Calculated properties

adsorbed Ru(CO) on Ru(10-15) was studied in rev-vdW-DF2, where its sum of net atomic Bader charges over the adsorbate equals -0.33 e, its adsorption-induced work function shift Δφ for a surface area of 1.35 nm² per adsorbate equals 0.28 eV and its maximum harmonic vibrational wavenumber of the adsorbate equals 1729 1/cm.

Within binary-encounter-Bethe (BEB) theory on Hartree-Fock orbitals with an ωB97M-V threshold, gaseous AlCl2(NEt2) (name: dichloro(diethylamido)aluminium) (remark: not checked against measurements) is found to have a total electron impact ionisation cross-section at 70 eV of 21.0 Å², a total electron impact ionisation cross-section at 100 eV of 20.4 Å², a total electron impact ionisation cross-section at 200 eV of 16.0 Å², a total electron impact ionisation cross-section at 500 eV of 9.31 Å² and a total electron impact ionisation cross-section at 1000 eV of 5.61 Å².

interstitial H in amorphous In-Ga-Zn-O with an In:Ga:Zn atomic ratio of 2:1:3 (averaged over sites) was studied in HISS (remark: a learned potential made the glass; not checked against measurements; some of its traps are shallow in r2SCAN, and may ionise in a larger cell), where its E<sub>c</sub> − ε(+1/−1) equals -0.48 eV and its energy of the conduction band minimum relative to the (+1/-1) transition level, after any downhill hop at each charge equals -0.47 eV.

A free-standing 0.62 nm thick (111) film of NiSi2 (Fm-3m) (6 atomic layers, both faces Si-terminated and cut 0.78 Å above the next Ni layer, 300 K, current along [10-1]) was studied in PBEsol on rescaled r2SCAN geometries (remark: not checked against measurements; a slightly lower magnetic state may exist), where its G<sub>ball</sub>/W equals 5.33 G₀/nm, its Sharvin conductance per unit cross section G<sub>Sh</sub>/A equals 0.664 ×10¹⁵ S/m², its bulk-normalized ballistic conductance per area equals 1.14 and its fraction of bulk conductivity at the same constant scattering time equals 0.972.

Within ωB97M-V//ωB97X-D3(BJ), gaseous Mo(C6H6)(CO)⁻ (anion of: (benzene)(carbonyl)molybdenum) is found to have a ground-state 2S + 1 value of 2.

an isolated neutral Fe–Ru atom pair (lowest-energy state found, separate α and β spatial orbitals) was studied in scalar-relativistic r2SCAN, where its net number of unpaired electrons at 0.25 Å equals 2, its net number of unpaired electrons at 0.3 Å equals 0.00, its net number of unpaired electrons at 0.35 Å equals 0.00, its net number of unpaired electrons at 0.4 Å equals 2, its net number of unpaired electrons at 0.45 Å equals 2 and its net number of unpaired electrons at 0.5 Å equals 2.

Within rev-vdW-DF2, CH<sub>3</sub>C(O)O* dissociation to CH<sub>2</sub>C(O)O* + H* at the (321) surface of molybdenum (remark: this method missed its lab check) is found to have an activation energy from the adsorbed reactant of 0.83 eV.

an unsupported 6-cation-layer slab model of the rutile (P42/mnm) SnO<sub>2</sub> (100) surface (2×1 cell, with 1 × (O replaced by 2 F) on each face per 30 Å² cell) was studied in r2SCAN+rVV10 (remark: not checked against measurements), where its average bond length of surface F bonded to 1 cation equals 1.92 angstrom, its average atoms-in-molecules (AIM) charge per surface F atom bonded to 1 cation equals -0.71 e, its ⟨M–F⟩ bond length of 2-coordinated surface F atoms equals 2.10 angstrom, its mean Bader charge q<sub>B</sub> of μ_2-F at the surface equals -0.73 e, its ⟨M–O⟩ bond length of 2-coordinated surface O atoms equals 1.98 angstrom and its mean Bader charge q<sub>B</sub> of μ_2-O at the surface equals -1.13 e.

gaseous MoCpBr2 (name: dibromo(cyclopentadienyl)molybdenum) was studied in ωB97X-D3(BJ), where its Hirshfeld partial charge on molybdenum equals 0.47 e, its cyclopentadienyl Hirshfeld charge q(Cp) equals 0.11 e, its Hirshfeld net atomic charge on each bromine equals -0.29 e, its Hirshfeld spin population on the Mo atom equals 2.46, its Hirshfeld spin on Cp equals 0.21 and its Hirshfeld spin population on each Br atom equals 0.17.

Within rev-vdW-DF2, the band of the O-H stretch of hydrogen-bonded OH bonded to Si (the higher in wavenumber of 2 such; one mode per cell) at the reacting site before the step O-H* + SiMe2(NMe2)2 → O-SiMe(NMe2)2* + CH4 on amorphous SiO<sub>2</sub> with 4.1 OH/nm² (supercell cross-section 1.5 nm²) (remark: one small patch, and a learned potential made the glass) is found to have a mean bond length ⟨r⟩ of the stretching bonds of 0.985 angstrom.

AlH<sub>3</sub>Cl* dissociation to AlH<sub>2</sub>Cl* + H* at the (110) surface of tungsten was studied in rev-vdW-DF2, where its Al-H bond length in the transition state (breaking bond) equals 1.93 angstrom, its modulus of the imaginary harmonic frequency of the transition structure on a rigid slab equals 284 1/cm, its q<sub>Bader</sub>(ads) at the TS equals -0.43 e and its zero-point vibrational energy correction to the forward reaction barrier equals -0.05 eV.

P-decorated Σ11 (113)[1-10] STGB of FCC Cu (taking the place of copper atoms, 1.18 solute atoms per square nanometre) was studied in LAK + Landauer transport (remark: the same calculation in r2SCAN missed its lab check on pure metals' clean boundaries; may not be converged), where its increase in resistance-area product over the clean boundary equals 0.125 fΩ m², its areal resistance equals 0.192 fΩ m², its electron reflection coefficient R (mean) equals 17.8 % and its conductance per area from the Landauer formula equals 0.9303 ×10¹⁵ S/m².

Si–N bond cleavage by aqueous HF<sub>2</sub>⁻ in the silicon nitride cluster model Si(NHSiH<sub>3</sub>)(NH<sub>2</sub>)<sub>2</sub>-NHSiH<sub>3</sub> (3 additional explicit water molecules, 1 M etchant, associative mechanism) was studied in PBE0-D3(BJ)/SMD//B3LYP-D4 (remark: this method missed its lab check; probably overstates the barrier, as another protonated group would leave first; ωB97M-V's Si-N barriers are far below those from measured etch rates), where its activation free energy at 25 °C (largest rise from the reactants or any earlier minimum) equals 57.1 kJ mol⁻¹ and its log10 of the Eyring rate constant per bond (s⁻¹) at 25 °C and 1 M etchant equals 2.8.

B2H6 adsorbed on H-terminated Si(100)-(2×1), one H per surface dimer atom (simulation cell cross-section 1.18 nm²) was studied in transition-state theory on ωB97M-V//r2SCAN+rVV10 (remark: not checked against measurements), where its lg(k<sub>des</sub>/s⁻¹), molecular desorption, T = 150 °C equals 12.6 and its lg(k<sub>des</sub>/s⁻¹), molecular desorption, T = 250 °C equals 12.9.

Within a collision-limit estimate on ωB97M-V//PBE0-D3(BJ), the gas-phase reaction Mo(CO)5(thf) → Mo(CO)5 + THF (thf: tetrahydrofuran) (remark: not checked against measurements) is found to have an upper bound on log10(k∞/s⁻¹) at 200 °C of 7.1, an upper bound on log10(k∞/s⁻¹) at 300 °C of 9.1 and an upper bound on log10(k∞/s⁻¹) at 400 °C of 10.5.

Within detailed balance with unit sticking on RPBE//rev-vdW-DF2, Al(CH<sub>3</sub>)BrCl on the Al-terminated (110) surface of Al<sub>3</sub>Ti (remark: the same calculation in rev-vdW-DF2 missed its lab check on binding energies) is found to have a log10 of the desorption rate constant in s⁻¹ at 200 °C of 7.7, a log10 of the desorption rate constant in s⁻¹ at 300 °C of 9.3 and a log10 of the desorption rate constant in s⁻¹ at 400 °C of 10.4.